[LAK on r2SCAN geometries] amorphous indium zinc oxide with an atomic In:Zn ratio of 1:1, Zn atom (bonded to 4 O at 1.92 to 2.07 Å), defect-free, melt-quenched sample 5 (remark: such values missed their lab check; a learned potential made the glass; the sign means little, as η is near 1): quadrupole coupling C_Q of ⁶⁷Zn = -18.2 MHz
[r2SCAN-D4/SMD//B3LYP-D4] attack of H3PO4(aq) that breaks the Si–N bond of SiF3-NHSiF3 (a cluster representing silicon nitride), associative pathway, 3 additional explicit waters, etchant concentration 1 mol/L (remark: this method missed its lab check): Gibbs energy of the third intermediate relative to the separated reactants (adduct, 25 °C) = -20.7 kJ/mol, Gibbs energy of the fourth transition state relative to the separated reactants (Si-N breaks and H transfer, 25 °C) = -5.9 kJ/mol, Gibbs energy of the product complex relative to the separated reactants (25 °C) = -24.8 kJ/mol
[ωB97M-V//ωB97X-D3(BJ)] vapor-phase oxidative addition (OA) step CuCl + HBr → CuHBrCl (remark: this method missed its lab check on transition metals' reaction enthalpies; a species has a lower, rearranged form; a species is a high-lying triplet, not what would really form): reaction enthalpy at 298 K = 166.7 kJ/mol, Gibbs energy of reaction at 100 °C and 1 bar = 206.2 kJ/mol, Gibbs energy of reaction at 200 °C and 1 bar = 216.7 kJ/mol, Gibbs energy of reaction at 300 °C and 1 bar = 227.1 kJ/mol, Gibbs energy of reaction at 400 °C and 1 bar = 237.4 kJ/mol
[DD-PBE0 on HSE06 geometries] 4H-SiC, pair made of a F interstitial and Si-site P, 4H polytype, charge +1, spin 1/2, on the quasi-cubic site of Si, about C1 symmetry, nucleus: Si with 4 C at 1.83 to 1.88 Å, 1.83 Å from the atom with the most spin (remark: this charge is never the stable one): net spin on the atom (in its Voronoi cell) = 0.015 electrons
[r2SCAN meta-GGA] Cu in Fm-3m, no. 225, (111) cleavage through a layer of substitutional Bi on Cu sites, Bi areal density 18.09 nm⁻², i.e. 1 per 2D primitive cell, uncharged cell, interlayer spacing 2.06 Å at the cut (remark: not checked against measurements; the guests by themselves already part the crystal): change in the rigid work of separation per Bi atom (from the pure crystal's) = -0.76 eV, peak traction (in rigid separation) = 5.35 GPa, relative change in the peak traction (from the pure crystal's) = -75.9 %
[HSE06 on r2SCAN geometries] amorphous In-Ga oxide (In:Ga = 1:5), O atom (bonded to 2 Ga; 2.83 Å from the defect) at an O vacancy holding one H (charge +1; as H on metal; the missing O was bonded to 1 In and 2 Ga; nearest metals Ga at 1.6 Å, Ga at 2.0 Å, In at 2.5 Å, Ga at 3.3 Å and Ga at 3.6 Å) (remark: such values missed their lab check; a learned potential made the glass): quadrupole coupling C_Q of ¹⁷O = -5.63 MHz
[harmonic transition-state theory on rev-vdW-DF2] reaction Ti(CH3)Cl3* → TiCl3* + CH3* on Al-terminated γ-TiAl(110) precovered with 17.5 Al per nm², supercell area of 1.37 nm² (remark: this method missed its lab check on clean surfaces' barriers; the path may rise further; only an estimate, as no saddle converged; may be too fast, as any rise to the separated fragments isn't counted): log10 of the forward rate constant in s⁻¹ (200 °C) = 11.5, log10 of the forward rate constant in s⁻¹ (300 °C) = 11.7, log10 of the forward rate constant in s⁻¹ (400 °C) = 11.8, log10 of the reaction probability per collision from the gas (300 °C) = -0.6
[r2SCAN+rVV10] Pt(111)/wz-Al0.67Sc0.33N(0001)/Pt(111) heterostructure under short-circuit conditions, 8 cation planes thick, ordered alloy with zigzag chains of the rarer cation, fcc Pt strained to fit the film, abrupt single-domain model, polarized from bottom to top, with one added H atom in the layer of cation plane 4 from the bottom, one per 55 Å², neutral cell (remark: not checked against measurements): formation energy of the added H (relative to H2 at 0 K, uncorrected) = 0.55 eV, number of electrons that the defect gives the bottom electrode's own atoms (Bader) = 0.17, number of electrons that the defect gives the top electrode's own atoms (Bader) = 0.15, Bader charge of the added H = 0.36 e
[TASK] oxygen vacancy with an added sulfur atom near the interface of amorphous Al2O3 deposited on β-Ga2O3(-201), 1.1 Å into the a-Al2O3 from interface 1 (remark: one site in one model; includes a wider rearrangement of the stack; the same calculation in HSE06 missed its lab check): transition level above valence band of β-Ga2O3 (+2/0) = 1.18 eV
[HSE06 at r2SCAN's lattice] wurtzite ZnO in P63mc, Na on Zn's site next to S on O's site, charge +1, C1 symmetry: bond length S-O (at the defect) = 1.696 Å
[HSE06 on r2SCAN geometries] F-43m AlP with [Te_P] = 1.5×10²¹ cm⁻³ (6.25% of P sites), periodic charge-neutral doping, pristine r2SCAN lattice constants, SOC not included (remark: this method missed its lab check): calculated change in the band gap on doping (between the host-like band edges) = -0.083 eV
[ωB97M-V//ωB97X-D3(BJ)] the gas-phase dissociation Cu(nacnac)(PF3)⁺ → Cu(PF3)⁺ + nacnac, nacnac: N,N'-dimethyl-2,4-pentanediiminato (remark: not checked against measurements): dissociation energy at 0 K = 4.13 eV